DFT results

| formula | system | theory | remark | C_Q (e²qQ/h) of ²H [MHz] | asymmetry ηQ of the quadrupole coupling tensor |
|---|---|---|---|---|---|
| amorphous InGaZnO4 | H atom (neighbours Ga at 1.60 Å (which has 3 O), In at 2.19 Å (4 O); nearest O at 2.56 and 2.74 Å) at an O vacancy holding two H (charge 0; as two H on metals; the missing O was bonded to 1 In, 1 Ga and 1 Zn; nearest metals Ga at 1.8 Å, Zn at 2.2 Å, In at 2.3 Å, Zn at 2.8 Å and Ga at 3.6 Å) | LAK on r2SCAN geometries | such values missed their lab check, which had only other elements; a learned potential made the glass; includes a lasting rearrangement of the glass | 0.074 | 0.21 |